- BAl3P3Sb (Pmm2): LAK (remark: doubtful: it includes the strain energy of another functional's geometry) formation energy -0.23 eV/atom
- Ta3V2N5 (P-6m2): OFR2 (remark: doubtful: it includes the strain energy of another functional's geometry) formation energy -1.35 eV/atom
- Cs2SnCd2Te4 (C2/m): LDA formation energy -0.65 eV/atom
- PbPtS3Se (C2/m): BLYP (remark: doubtful: it includes the strain energy of another functional's geometry) formation energy -0.15 eV/atom
- In4N3P (P3m1): r2SCAN-L formation energy -0.04 eV/atom
- Sr2PdAg (R3m): HSE06 formation energy -0.41 eV/atom
- MgDyAlPb2 (P3m1): PBEsol formation energy -0.20 eV/atom
- ordered CdSe0.6Te0.4 (Imm2): PBEsol formation energy -0.49 eV/atom
- HfCu2Si2 (I4/mmm): HSE06 (remark: doubtful: it includes the strain energy of another functional's geometry) formation energy -0.39 eV/atom
- La2CuZnAl6 (P4mm): PBEsol formation energy -0.46 eV/atom
- Y6In2GaP3 (C2/m): PET-OMat-S (machine-learned potential) formation energy -1.03 eV/atom
- BaScAu2 (P4/mmm): MS-B86bl formation energy -0.71 eV/atom
- AlVCl6 (R-3): SCAN (remark: doubtful: it includes the strain energy of another functional's geometry) formation energy -1.61 eV/atom
- Ti3ZnN2 (P63/mmc): r2SCAN formation energy -1.41 eV/atom
- CdSiN2 (I-42d): HSE06 formation energy -0.61 eV/atom
- Hf2GaC (P63/mmc): PBEsol formation energy -0.81 eV/atom
- CdV2Te4 (C2/m): MACE-MPA-0 (machine-learned potential) formation energy -0.32 eV/atom
- ordered AuBr0.5I0.5 (P-421m): HSE06+D3(BJ) (remark: doubtful: it relaxed to a cell whose proportions differ from the given one's by over 8%) formation energy -0.20 eV/atom
- SrAg2SiSe4 (I-42m): r2SCAN formation energy -0.87 eV/atom
- ordered Cd0.2Hg0.6Zn0.2Te (R3m): SCAN (remark: doubtful: it includes the strain energy of another functional's geometry) formation energy -0.27 eV/atom
- BaLa2Se4 (Fd-3m): LDA (remark: doubtful: it includes the strain energy of another functional's geometry) formation energy -1.89 eV/atom
- LiRhPdZn (F-43m): WC formation energy -0.35 eV/atom
- CaMg2Ni2 (I4/mmm): r2SCAN formation energy -0.04 eV/atom
- Mg4Sc4CoNi (Cmmm): LDA (remark: doubtful: it includes the strain energy of another functional's geometry) formation energy -0.20 eV/atom
- BaZnAsH (P4/nmm): HSE06 formation energy -0.76 eV/atom
- ZrNiCdAl (P-6m2): SevenNet-0 (machine-learned potential) formation energy -0.23 eV/atom
- Ta4AuC2S (P-6m2): LDA formation energy -0.69 eV/atom
- ZrSn3TeSe7 (Pm): rVV10 formation energy -0.47 eV/atom
- ordered Mg0.25Hg0.75Te (P-43m): WC formation energy -0.28 eV/atom
- NaLiTlSb (R3m): PBEsol (remark: doubtful: it relaxed to a cell whose proportions differ from the given one's by over 8%) formation energy -0.29 eV/atom
- NaTlSe2 (P-6m2): PBEsol formation energy -0.52 eV/atom
- LaBiAl2O6 (I4mm): r2SCAN+D3(BJ)-ATM formation energy -2.97 eV/atom